First-principles data

amorphous Ga-Zn mixed oxide with a molar Ga-to-Zn ratio of 2:1, Ga atom (bonded to 4 O; 3.76 Å from the defect) at interstitial H (charge -1; as H on metal; nearest metals Ga at 1.7 Å, Ga at 1.8 Å, Zn at 2.7 Å, Zn at 3.0 Å and Ga at 3.1 Å); HSE06 on r²SCAN geometries (remark: such values missed their lab check; a learned potential made the glass; usually not the lowest form at this charge); ⁷¹Ga quadrupolar coupling constant C_Q: -18.9 MHz
OH-covered wurtzite ZnO(0001) with 5.6 bridging OH groups per nm², reaction O-InEt2* + H2O → O-InEt(OH)* + C2H6 (co-reactant's ligand exchange; following O-H* + InEt3 → O-InEt2* + C2H6; the grafted In is bonded to one O and one OH of the surface), 1.08 nm² slab cell; RPBE//r²SCAN+rVV10 (remark: not checked against measurements; the polar slab has an unscreened field); adsorption energy of the reactant before it reacts (negative values mean binding): -0.79 eV; E_rxn (separated products vs. separated reactants): -1.49 eV; E_rxn at the most stable site found (separated products vs. separated reactants): -1.55 eV; reaction energy ΔE, separated reactants → adsorbed products (before desorption): -1.17 eV; E_des of the gaseous product: -0.32 eV
NH2O⁻ attack on a Si(OSiH3)3-OH cluster representing SiO2 with Si–O bond rupture in aqueous medium, 3 additional explicit H₂O, etchant at 1 mol L⁻¹, associative reaction path; ωB97M-V/SMD//B3LYP-D4 (remark: this method missed its lab check; the change with temperature is unreliable); Gibbs free energy barrier at 80 °C (largest rise from the reactants or any preceding minimum): 85.3 kJ/mol; log10 of the Eyring rate constant per bond (s⁻¹) at 80 °C and 1 M etchant: 0.2
α-quartz SiO2 in P3221, Hf on Si's site next to Hf on Si's site, charge +1, spin 1/2, about C1 symmetry, nucleus: Si with 4 O at 1.59 to 1.63 Å, 3.53 Å from the atom with the most spin; PBEsol on HSE06 geometries (remark: the isotropic part lacks core polarization); isotropic hyperfine interaction with the ²⁹Si nucleus: 5.74 MHz; anisotropic part b of the silicon-29 hyperfine interaction (where A∥ = a + 2b): -0.53 MHz
two-dimensional GeTe monolayer with the SnS-type lattice, undisplaced configuration, polar-phase lattice constants; DFT-LDA (remark: not checked against measurements; the gap closes, so it's sensitive to the k-mesh); E − E_polar: 11.94 meV per 4-atom cell
amorphous Ga-Zn mixed oxide with a molar Ga-to-Zn ratio of 1:2, Zn atom (bonded to 3 O and 1 H; to 4 O without the defect; 1.95 Å from the defect) at an O vacancy holding two H (charge +2; as one H on metal and a hydroxyl; the missing O was bonded to 1 Ga and 3 Zn; nearest metals Ga at 1.7 Å, Zn at 2.1 Å, Zn at 2.3 Å, Zn at 2.9 Å and Ga at 3.4 Å); r2SCAN meta-GGA (remark: such values missed their lab check; a learned potential made the glass); ⁶⁷Zn NQCC (C_Q): 38.8 MHz; asymmetry parameter of the nuclear quadrupole interaction: 0.55
InGaZnO4, recoiling O atom, layered, Ga/Zn-ordered structure, axes b < a < c, bonded to 3 In and 1 Zn, 182-atom cell at 0 K, kicked along [-0.74 1 -0.52], 51° from pointing at a bonded neighbour, on a line that passes 0.7 Å from the Ga atom 3.8 Å ahead, one trajectory after a recoil of 17.2 eV; r²SCAN molecular dynamics; number of gallium vacancies remaining: 0.00; number of indium vacancies remaining: 0.00; number of oxygen vacancies remaining: 1; number of zinc vacancies remaining: 0.00; number of surviving interstitials, off-site atoms and antisites: 2; number of replacement atoms (excluding antisites): 0.00
reaction Mo(cyclo[CCHCHCHCHCH])* → Mo* + cyclo[CCHCHCHCHCH]* on Mo/Si-terminated tetragonal MoSi2(110); r²SCAN+rVV10//rev-vdW-DF2 (remark: the same calculation in rev-vdW-DF2 missed its lab check; DFT didn't follow the whole path); Ea from the adsorbed reactant: 1.59 eV
Co(tmeda)Cl2* + Si* → Co(tmeda)Cl* + SiCl* on Co(0001), tmeda: tetramethylethylenediamine; harmonic transition-state theory on r²SCAN+rVV10//rev-vdW-DF2 (remark: the same calculation in rev-vdW-DF2 missed its lab check on barriers; a pose with a barely broken bond is lower; close to its periodic image, so may depend on the cell's size; only an estimate, as no saddle converged; further bonds break past the saddle); common logarithm of the rate constant of the back reaction in s⁻¹ per site, at 300 °C and unit coverages: 9.9
hafnium-doped In2O3 (Ia-3) containing 4.8×10²⁰ cm⁻³ of substitutional Hf_In (1.56% of that sublattice), ordered array of neutral impurities, 6 nearest-neighbor O, pure host's r2SCAN lattice, local symmetry 2, spin-orbit coupling neglected; TASK on r²SCAN geometries (remark: the same calculation in HSE06 missed its lab check; another form is close in energy, and other methods may prefer it); Fermi level with the valence band maximum set to zero: 3.434 eV; energy upshift ΔE of the fundamental absorption edge: 0.778 eV; electron conductivity effective mass: 0.350 m₀; ħω_p: 1.37 eV
perovskite BaZrO3 with 1 Mg_Zr and 2 Ta_Zr substitutions in 8 formula units, minimum-energy arrangement found, unstressed, SG P4/mmm, axes of the pseudocubic cell labeled a ≤ b ≤ c, single domain, T = 0 K, fixed strain; r²SCAN+rVV10 with PBEsol's Born charges and ε∞ (remark: not checked against measurements; its symmetry isn't settled); c-axis relative permittivity between −1 and +1 MV/cm: 48.2; induced polarisation along the c axis at 1 MV/cm: 4.18 μC cm⁻²; energy-storage density W at E = 1 MV/cm (E ∥ c): 2.06 J/cm³
4H-SiC in P6_3mc, Pt incorporated on the Si sublattice, 4H polytype, charge 0, spin 1, on the hexagonal site of Si, about Cs symmetry, nucleus: Pt with 4 C at 2.03 to 2.09 Å, part of the defect and with the most spin; HSE06 hybrid DFT (remark: transition-metal guests' couplings missed their lab check; the ground state is unsure; much of the isotropic part may be the PAW potential's error; the orbital term is left out, and may be large); ¹⁹⁵Pt isotropic hyperfine constant: -554 MHz
zircon (ZrSiO4), S incorporated on the O sublattice, growth conditions chosen to minimise the dopant's formation energy, chemical potentials of -0.29 eV (S) and -3.34 eV (O) referenced to the elements; r²SCAN with HSE06 band edges (remark: not checked against measurements); formation energy E_f of the defect with charge +3 for a Fermi level at the top of the valence band: -1.73 eV; formation energy E_f of the defect with charge +2 for a Fermi level at the top of the valence band: -0.89 eV; formation energy E_f of the defect with charge +1 for a Fermi level at the top of the valence band: 0.86 eV; formation energy E_f of the defect with charge 0 for a Fermi level at the top of the valence band: 2.50 eV; defect formation energy E^f for a mid-gap Fermi level: 2.50 eV
KNbO3 (perovskite), epitaxial (110) film, in-plane biaxial strain of -2%, orthorhombic Amm2, pseudocubic a ≤ b; PBEsol on r²SCAN+rVV10 geometries (remark: not checked against measurements); mean Born dynamical charge of oxygen in the a direction: -2.96 e; bb component of the Born effective charge tensor averaged over O sites: -2.96 e; average Born effective charge of O along the c axis: -3.37 e
β-Si3N4(0001) with 6.0 NH2 and 6.0 NH per nm², band of the antisymmetric C-H stretch of CH2 bonded to C and N (mixed with the C-H stretch of CH3 bonded to N; one mode per cell) at the reacting site before the step N-Hf(NH2)(NEtMe)2* + NH3 → N-Hf(NH2)2(NEtMe)* + HNEtMe (earlier: Hf(NEtMe)4 binds at N-H and loses NEtMe as HNEtMe, then NH3 replaces the grafted group's NEtMe with NH2, releasing HNEtMe), 1.5 nm² cell; r²SCAN+rVV10 (remark: not checked against measurements); per-cell infrared absorption intensity for light polarized normal to the surface: 9.2 km/mol
interstitial C near the interface of SiO2 on 4H-SiC(1-100), 5.7 Å into the amorphous SiO2 from interface 1, bonded to 1 O + 1 Si at charge +2, bonded to 1 O + 2 Si at charge -2, Fermi level at the VBM of 4H-SiC, against graphite; HSE06 hybrid DFT (remark: one site in one model; includes a wider rearrangement of the stack; its depth differs with its charge; not checked against measurements); formation energy of the +2 charge state: 3.24 eV
aqueous conversion of [Sn(HPO4)(OH)(H2O)]⁻ (distorted trigonal pyramidal, singlet, ligand bound by 1 phosphoryl O, protonated at phosphoryl O) to [Sn(H2PO4)(OH)2]⁻ (trigonal pyramidal, singlet, ligand bound by 1 phosphoryl O, protonated at phosphoryl O ×2), balanced by liquid water; ligand, in any protonation state: phosphate; PBE0-D3(BJ)/SMD//B3LYP-D4 with no outer waters (remark: not checked against measurements); standard free energy change ΔG° at 25 °C: -5.5 kJ/mol
Si30B8O72 glass (a borosilicate with cation ratio B:Si = 4:15), one He atom; r²SCAN+rVV10 (remark: not checked against measurements; the glass is a bond-switching model); E_sol (most stable site, vs. free gas, < 0 if bound, median of 5 cells): -0.04 eV; ΔE_sol with ZPE (most stable site, relative to the free gas, < 0 if bound, median of 5 cells): -0.03 eV
a single Fe adatom at an A step (with a square microfacet) of Pd(111); transition-state theory on PBEsol (remark: the same calculation in r2SCAN+rVV10 missed its lab check on barriers; the adatom is metastable, as it's lower once it enters or rearranges the surface); hopping rate per path for step descent at 25 °C: 2.3 s⁻¹; hopping rate per path for step descent at 100 °C: 620 s⁻¹; hopping rate per path for step descent at 250 °C: 370000 s⁻¹; hopping rate per path for step descent at 400 °C: 1.3e+07 s⁻¹
Sn diffusion along the coincidence interface of Mo(110) with Ti-terminated TiN(111), matched at 14:13 surface cells, rotated by 0.8°, TiN strained by 0.2% and -2.7%; r2SCAN meta-GGA (remark: this method missed its lab check; an idealized interface); excess energy of Sn on a substitutional site over the most favorable Sn configuration there: 0.00 eV; energy of the Sn_Mo–V_Mo pair relative to the most stable Sn state there: 2.15 eV
Pd2Al3 in P-3m1, free-standing 1.05 nm thick (11-20) film, 5-layer slab; RPBE on rescaled r²SCAN geometries (remark: this method missed its lab check on elements' work functions); electron work function: 4.57 eV
reaction RhCp(CO)* → Rh(CO)* + (Cp)* on Rh(111); harmonic transition-state theory on optB88-vdW//rev-vdW-DF2 (remark: the same calculation in rev-vdW-DF2 missed its lab check on barriers; an adsorbate's ring lies on the surface, and has nearly left its metal; DFT didn't follow the whole path); log10 of the rate constant of the forward reaction in s⁻¹ at 200 °C: 6.6; log10 of the rate constant of the forward reaction in s⁻¹ at 300 °C: 7.8; log10 of the rate constant of the forward reaction in s⁻¹ at 400 °C: 8.6
ordered Mg0.125Zn0.875Se in F-43m, Al incorporated on the Mg sublattice, ordered alloy; HSE06 + a hydrogenic model with r²SCAN's band mass (remark: the host's gap may be too narrow; this method missed its lab check); (1+/0) charge transition level above the VBM: 2.47 eV; (1+/0) charge transition level below the CBM: 0.02 eV
N_O-H complex near the a-Al2O3/a-InGaZn4O7 interface, 6.4 Å into the a-InGaZn4O7 from interface 1; HSE06 hybrid DFT (remark: one site in one model; a nearby site is lower; a lower state of another sort isn't counted; includes a wider rearrangement of the stack; not checked against measurements); passivation reaction energy at the midgap Fermi level of amorphous InGaZn4O7, chemical potential set by H2 molecules (negative if exothermic): -1.37 eV